Task: estimate the transition-state theory on ωB97M-V//r2SCAN+rVV10 with a CCSD(T) cluster correction result for the reaction O-H* + O-Si(nPr)(OMe)2* → (O)2Si(nPr)(OMe)* + MeOH (later ligand exchange; following O-H* + Si(nPr)(OMe)3 → O-Si(nPr)(OMe)2* + MeOH; the grafted Si is bonded to one O of the surface) on amorphous SiO2 with a surface OH concentration of 4.1 per nm² (A = 1.45 nm² per surface cell) (remark: r2SCAN+rVV10 missed its lab check on barriers; one patch of a glass that a learned potential made).
Answer: log10 of the rate constant in s⁻¹ at 100 °C -6.3, log10 of the rate constant in s⁻¹ at 200 °C -2.6, log10 of the rate constant in s⁻¹ at 300 °C -0.2 and log10 of the rate constant in s⁻¹ at 400 °C 1.4